According to GGA-PBEsol, Pd4AuCuSn2 (Amm2) (remark: without LO-TO splitting) has a top zone-centre optical mode of 195 cm-1.